Computed values

PBEsol on HSE06 geometries predicts that Sc on Hf's site next to W on Hf's site in monoclinic HfO2 (P21/c) (charge -1, spin 1, about C1 symmetry, nucleus: W with 7 O at 1.99 to 2.21 Å, part of the defect and with the most spin) (remark: transition-metal guests' couplings missed their lab check; the orbital term is left out, and may be large; the isotropic part lacks core polarization) has a ¹⁸³W anisotropic HFCC (A∥ − A_iso)/2 of 10.1 MHz.